Simulation summary

compound, functional, closest C(ads)–Ru(surf) contact [Å], closest H(ads)–Ru(surf) contact [Å], longest carbon-hydrogen bond length in the adsorbate [Å], longest carbon-carbon bond length in the adsorbate [Å]
CH3CHCH/Ru(10-11), rev-vdW-DF2, 2.04, 1.91, 1.18, 1.51